Computed values

- RuNi (P4/mmm), (110) surface, 5.4 Å film: LDA (remark: doubtful: it includes the strain energy of another functional's geometry) surface formation energy 3.1 J/m^2
- Sr2LaRuO6 (R-3): PBEsol largest on-site spin moment 1.969 Bohr magnetons
- ordered Mg$_{0.8}$Cd$_{0.2}$S (I$\bar{4}$m2): PET-OMAD-S+D3(BJ) (machine-learned potential) formation energy per atom -1.3 eV atom⁻¹
- Zr$_{3}$VC$_{4}$ (Pm$\bar{3}$m): r2SCAN unit cell dimension a 4.597 Å
- 4H-SiC (P6$_{3}$mc), Sb-on-Si substitution (SbSi) (site 2 of 2), 1 out of 16: PBEsol unit cell dimension a 3.117 Å, c 10.17 Å, ⟨d$_{NN}$⟩ (dopant site, 4-fold coordination) 2.060 Å, relative variation of the volume per atom 2.808 %
- C49 TiSi$_{2}$ (Cmcm), neutral missing Ti atom (VTi), 30-atom supercell, Ti-rich conditions: PBE (remark: doubtful: it includes the strain energy of another functional's geometry) formation energy E$_{f}$ 2.6 eV
- Mo2AsP (Pmn21), (100) surface, 6.6 Å film: PBE mean nearest-neighbor separation 2.408 Å, height difference between the highest and lowest nuclei in the film 5.177 Å, smallest interatomic separation 2.317 Å
- PdNiGe$_{2}$ (Pmn2$_{1}$), (100) surface plane, thickness t = 7.1 Å: LDA mean density of states in a window of roughly ±0.2 eV centred on E$_{F}$ 0.475 states/eV per atom
- AgReO$_{4}$ scheelite, (001) surface plane, thickness t = 8.7 Å: BLYP (remark: doubtful: it includes the strain energy of another functional's geometry) surface formation energy 0.1 J/m^2
- Au2Ag3Cu3 (P4mm), Pt substituting for Au (next to 4 Ag and 8 Cu), 1 in 8: PBEsol substitutional energy -0.2 eV
- Hf$_{3}$Zr$_{2}$TiN$_{6}$ (C2/m), (100) surface plane, thickness t = 4.7 Å: PBE (remark: doubtful: it includes the strain energy of another functional's geometry) surface formation energy 2.7 J/m^2
- ordered Hf$_{0.5}$Ti$_{0.5}$Si (P2$_{1}$/m), (010) surface plane, thickness t = 5.5 Å: PBE theoretical band gap E$_{g}$ 0.0 eV